Simulation summary

Al7P6Sb (Cm), at 2 GPa by DFT (r2SCAN) (remark: doubtful) → CBM effective mass 0.32 mₑ
HfSn2TiS8 (C2/m) by optPBE-vdW → cell volume per atom 23.2 Å^3/atom
tetragonal intermetallic Sc$_2$OsCu (P4/mmm) by PET-OMat-S (machine-learned potential) → C$_{44}$ 56.26 GPa, Hill-averaged Poisson ratio 0.290, longitudinal sound velocity v$_l$ (polycrystalline) 4.639 km/s, speed of sound (shear waves, polycrystal) 2.523 km/s, elastic-constant Debye temperature T$_D$ 325.1 K
CaZn2As2 (P4/nmm) by r2SCAN+rVV10 → reflectance R at λ = 589 nm 42.51 %, refractive index at 589 nm 3.356, extinction coefficient k at 589 nm 2.092, refractive index at 193 nm 1.186, extinction coefficient k at 193 nm 1.894
tetragonal tin selenide SnSe (I4/mmm) by hybrid DFT (HSE06) → theoretical electronic band gap 0.00 eV; vs lab value: SnSe (orthorhombic distorted rocksalt): band gap 0.9 eV
hexagonal nickel boride Ni$_2$B$_3$ (P6$_3$/mmc) by hybrid DFT (HSE06) → bulk elastic modulus 247 GPa
MgYCu2 (P63/mmc) by MACE-MPA-0 (machine-learned potential) → enthalpy of formation -0.22 eV atom⁻¹
orthorhombic intermetallic Co$_3$Pd$_4$Ni (Pmm2), -0.5% uniaxial strain along [010] by DFT-PBEsol → net spin moment 0.99 μB/atom
orthorhombic C$_2$KO$_2$Rb (Cmcm), -3% uniaxial strain along [010] by DFT-PBEsol → theoretical electronic band gap 2.38 eV
cubic Cu (Fm$\bar{3}$m), +1.5% uniaxial strain along [001] by PET-OMat-S (machine-learned potential) → strain-induced change in total energy 0.638 meV atom⁻¹, axial stress under uniaxial loading (tensile positive) 1.170 GPa
Sr4Sn3O10 (I4/mmm), +1.6% biaxial strain in the (100) plane by DFT (r2SCAN) → cell volume per atom 14.4 Å^3/atom
tetragonal F$_5$GeK$_2$NaO (I4mm) by SevenNet-l3i5 (machine-learned potential) → cell volume per atom 14.8 Å^3/atom
trigonal Ga$_2$In$_4$SSe$_5$ (P3m1), +1.2% uniaxial strain along [1-100] by HSE06+D3 → theoretical electronic band gap 1.25 eV
orthorhombic C$_5$H$_5$BrClN (Pca2$_1$), at 2 GPa by DFT (r2SCAN) (remark: doubtful) → m$_h$* (harmonic average over directions) 3.205 mₑ
SrNbPO2 (P4/mmm) by DFT-PBEsol → cell volume per atom 16.3 Å^3/atom
orthorhombic CO$_2$ (Pbcn) by DFT (LDA) → theoretical E$_g$^dir 6.556 eV
hexagonal B$_3$Ga$_2$N$_6$Sc (P$\bar{6}$2m) by PET-OMat-S+D3(BJ) (machine-learned potential) (remark: doubtful: it relaxed to a cell whose proportions differ from the given one's by over 8%) → lowest q = 0 optical phonon frequency ν$_{opt}$ (minus sign if imaginary) -361.4 1/cm
NbRu8 (I4/mmm) by DFT-PBEsol → cell volume per atom 13.8 Å^3/atom
hexagonal ordered GaTe$_{0.5}$Se$_{0.5}$ (P6$_3$mc) by rev-vdW-DF2 → lowest q = 0 optical phonon frequency ν$_{opt}$ (minus sign if imaginary) 20.88 1/cm
GaAl4P2As3 (R3m), +3.6% shear strain between [11-20] and [0001] by AK13 → theoretical E$_g$^dir 2.430 eV
triclinic C$_{12}$H$_{10}$Cl$_2$HgN$_2$O$_4$ (P$\bar{1}$), -4.5% biaxial strain in the (001) plane by HSE06+D3 → theoretical electronic band gap 3.70 eV
trigonal palladium copper telluride PdCu$_2$Te$_6$ (P$\bar{3}$1m), +0.5% biaxial strain in the (0001) plane by DFT-PBEsol → density of states within about 0.2 eV of the Fermi energy 0.517 states/eV per atom, strain-induced change in total energy 0.353 meV atom⁻¹, mean in-plane normal stress in the tension-positive convention 0.547 GPa
monoclinic zinc tungsten sulfide ZnWS$_4$ (P2/c) by DFT (r2SCAN) → cell volume per atom 21.5 Å^3/atom
monoclinic Ag$_2$AsO$_6$P (C2/m) by DFT (r2SCAN) (remark: doubtful) → m$_h$* (harmonic average over directions) 5.032 mₑ